DFT results

Calculations on tetragonal Ga6PdLa (P4/mmm) (-3.6% biaxial strain in the (110) plane) with PBE (remark: doubtful) yield an energy relative to the unstrained structure of 17.02 meV/atom. Calculations on GaAl5P3As3 (P3m1) (+2% biaxial strain in the (0001) plane, other dimensions held) with r2SCAN yield a direction-averaged hole mass m_h (harmonic mean) of 0.297 mₑ, an energy relative to the unstrained structure of 10.63 meV/atom and a direction-averaged in-plane stress σ_ip (positive for tension) of 3.764 GPa.